PBE0-D3(BJ)//ωB97X-D3(BJ) run on the gas-phase dissociative electron attachment e⁻ + Y(NH2)(OiPr)2 → Y(OiPr)2⁻ + NH2 (remark: not checked against measurements) finished: thermochemical reaction threshold ΔE(0 K) = 3.14 eV
r²SCAN run on In2O3 with an amorphous structure, In atom (bonded to 6 O; 3.55 Å from the defect) at interstitial H (charge -1; as H on metal; nearest metals In at 1.9 Å, In at 2.0 Å, In at 2.9 Å, In at 3.3 Å and In at 3.4 Å) (remark: such values missed their lab check, which had only other elements; a learned potential made the glass; the structure isn't a minimum in HSE06; usually not the lowest form at this charge) finished: ¹¹⁵In nuclear quadrupole coupling constant (C_Q) = 135 MHz, electric field gradient asymmetry parameter = 0.64
r²SCAN run on wurtzite GaN (space group P63mc), As on N's site next to B on Ga's site, net spin 1 μB at charge +1 and 0 μB at charge 0 (remark: such values missed their lab check) finished: effective phonon energy ħΩ in charge state +1, along the +1/0 configuration coordinate = 43 meV, structural relaxation energy of the q = 0 state from the atomic positions of the q = +1 state = 0.54 eV, mean number of phonons emitted (Huang–Rhys factor) on relaxing in charge state 0 from the charge +1 geometry = 8.4, effective phonon energy ħΩ in charge state 0, along the +1/0 configuration coordinate = 58 meV, emission linewidth at 0 K for electron capture by the +1 charge state = 0.46 eV
r²SCAN run on (111)-oriented WSi2 surface (space group I4/mmm), C11b-type, slab thickness 16.3 Å, 1×1 surface cell, atoms relaxed, interplanar spacing at the cut 0.37 Å, Si termination on both faces, Si site at depth 0.96 Å from the outermost atom finished: z − z_bulk (z along the outward surface normal) = -0.04 angstrom, in-plane shift Δr_∥ from the bulk lattice site = 0.04 angstrom, Bader charge = -0.20 e, minimum Si-Si distance = 2.336 angstrom